compound, space group, case, theory, remark, highest zone-center phonon frequency [cm⁻¹]
Pd2InF8, "C2/m, no. 12", -, r2SCAN meta-GGA, without LO-TO splitting, 599
Pb2Nb2O7, C2/m, -, DFT (PBEsol), without LO-TO splitting, 828
Ta7Mo, "Cmmm, no. 65", "(010) in-plane biaxial strain of -2.4%, no out-of-plane cell relaxation", PET-OMat-S (machine-learned potential), without LO-TO splitting, 207
Nb5Fe, P4/mmm, -0.8% biaxial strain in the (001) plane, MEAM (force field), without LO-TO splitting, 221